First-principles data

Q: What does optB88-vdW give for Cu1 Ir3 Y4 [Im-3m, no. 229] (remark: doubtful: it includes the strain energy of another functional's geometry)?
A: The energy of mixing from YIr and YCu in the Pm-3m structure is -32.59 meV/atom.